Calculated properties

We ran r2SCAN+rVV10 on the (110) surface of MoCaO$_4$ [#141] (10.4 Å thin film) and found that its ionisation energy is 7.97 eV.
We ran DFT-HSE06 on the (100) surface of BaSrCdPBi [Cmc21] (6.9 Å film) and found that its ionisation energy is 3.69 eV.
When the (100) surface of MgZnTe2 [Pna21] (11.4 Å film) is calculated with HISS, the ionisation energy is 6.32 eV.
We ran r2SCAN+rVV10 on the (100) surface of ordered Cd$_{0.4}$Zn$_{0.6}$S$_{0.8}$Se$_{0.2}$ [#44] (5.9 Å thin film) and found that its ionisation energy is 5.98 eV.
We ran BEEF-vdW on the (001) surface of VAlO$_4$ [#12] (12.1 Å thin film) and found that its ionisation energy is 7.33 eV.
We ran r2SCAN+D3(BJ) on the (001) surface of AuAsTe [#12] (6.6 Å thin film) and found that its ionisation energy is 4.80 eV.
We ran DFT (LDA) on the (100) surface of TaZrN$_3$ [#62] (11.4 Å thin film) and found that its ionisation energy is 5.63 eV.
We ran rVV10 on a two-dimensional crystal of LuSbI$_6$ [#5] (1 monolayer) and found that its ionisation energy is 6.34 eV.
When a two-dimensional crystal of ordered Sn$_{0.8}$Ge$_{0.2}$SSe is calculated with DFT-r2SCAN (remark: doubtful), the ionisation energy is 6.61 eV.
When the (110) surface of In2SeS [Pmn21] (7.6 Å film) is calculated with optB86b-vdW, the ionisation energy is 5.73 eV.
When the (100) surface of Al3P2Sb [Imm2] (12.1 Å film) is calculated with optB86b-vdW, the ionisation energy is 5.52 eV.
We ran r2SCAN+D4 on the (001) surface of AlBiO$_3$ [#54] (9.8 Å thin film) and found that its ionisation energy is 5.48 eV.